Computed values

[r²SCAN] Zr₂Nb₄In [Cmmm]: relative spread of the superconducting gap Δk across the Fermi surface in r2SCAN = 21 %, clean-limit coherence length = 5 nm, defect-free London length λL with the r2SCAN functional = 109 nm, r2SCAN-calculated λ × mean-squared phonon energy = 324 meV², α²F-weighted log-average phonon energy from r2SCAN = 10.9 meV
[r²SCAN] Zr₂TaNb₆Pb [P4/mmm]: relative spread of the superconducting gap Δk across the Fermi surface in r2SCAN = 23 %, clean-limit coherence length (r2SCAN) = 13 nm, defect-free London length λL with the r2SCAN functional = 77 nm, r2SCAN-calculated λ × mean-squared phonon energy = 294 meV², α²F-weighted log-average phonon energy from r2SCAN = 12.4 meV, Jd (clean limit) = 133 MA/cm²
[r²SCAN] Hf₃Ti₂TaN₆ [P6̄m2]: relative spread of the superconducting gap Δk across the Fermi surface in r2SCAN = 57 %, clean-limit coherence length (r2SCAN) = 21 nm, defect-free London length λL = 74 nm, r2SCAN-calculated λ × mean-squared phonon energy = 1150 meV², α²F-weighted log-average phonon energy from r2SCAN = 27.3 meV
[r²SCAN] ScZr₂N₃ [Immm]: relative spread of the superconducting gap Δk across the Fermi surface in r2SCAN = 46 %, clean-limit coherence length (r2SCAN) = 281 nm, defect-free London length λL with the r2SCAN functional = 35 nm, r2SCAN-calculated λ × mean-squared phonon energy = 995 meV², α²F-weighted log-average phonon energy from r2SCAN = 36.7 meV